First-principles data

When the (102) surface plane of CuHgTe2 in #122 is calculated with r2SCAN meta-GGA (remark: on (102), next to Te), the DFT-r2SCAN reaction barrier for H2 dissociation starting from the free molecule and clean surface is 0.831 eV, the ETS(H2 dissociation, r²SCAN) is 0.83 eV and the DFT-r2SCAN energy of side-by-side H2 dissociation products is 0.08 eV.
When MnFeAl2 in #47 is calculated with r2SCAN meta-GGA, the B0 is 115 GPa.
When Tm4Zr3O12 in P-1 is calculated with a search for hops corrected in HSE06 (with a learned potential, which alone relaxed some or all structures) (remark: here with no correction for the supercell's size), the Em(V_O) along the lowest-barrier path (HSE06) is 0.82 eV.
We ran the study of a defect (r²SCAN, against HSE06's band edges) on Ge on Se's site in chalcopyrite CuBSe2 in I-42d and found that its E_form (mid-gap Fermi level, growth conditions favoring the defect) is 2.53 eV.
We ran r2SCAN meta-GGA on the (010) surface of Ti3InC in Cmcm and found that its E_surf is 1.74 J/m2.
We ran the study of doping limits (r²SCAN, against HSE06's band edges) on CdAlAsSe in R3m and found that its CBM energy minus n-type Fermi-level pinning energy is 0.02 eV and its p-type doping limit relative to the valence band maximum is 0.61 eV.
When CuNi2O4 in #2 is calculated with r2SCAN meta-GGA, the B0 is 151 GPa.
We ran r2SCAN meta-GGA on the (01-12) surface plane of MnAl5 in #167 and found that its workfunction is 4.19 eV.
When AgCu3Ga4Te8 in #1 is calculated with r²SCAN+rVV10, the area fraction of the dominant facet family in the Wulff shape is 16 % and the sphericity of the Wulff shape is 0.92.
We ran r2SCAN meta-GGA on barium selenate in #88 and found that its shear elastic modulus is 24 GPa and its Young's modulus is 64 GPa.
We ran r2SCAN meta-GGA on a dilute In dopant in Ti9C2N4 in #165 and found that its solution energy of In relative to its pure element is 3.99 eV, its enthalpy of dissolution per In atom at saturation is 4.55 eV and its volume change per In solute atom is 5.8 Å³.
When tin(II) telluride in #62 is calculated with r²SCAN+rVV10, the lowest antisite pair formation energy is 2.02 eV.
When zircon-type neodymium chromate(V) is calculated with r²SCAN+U (remark: without LO-TO splitting), the maximum zone-center phonon frequency (no LO-TO splitting) is 884 cm⁻¹.
We ran r2SCAN meta-GGA on YSc3Ni4 in #11 and found that its average volume per atom is 17.2 Å³ per atom.
We ran a fit to the RPA's screening (on r²SCAN's bands) on AgAsS2 in R-3 and found that its screening parameter μ is 1.27 Å⁻¹.
When CdIn4P4S in #160 is calculated with r²SCAN+rVV10, the flatness of the equilibrium crystal shape is 1 and the average surface energy γ_avg of the Wulff particle is 0.80 J/m2.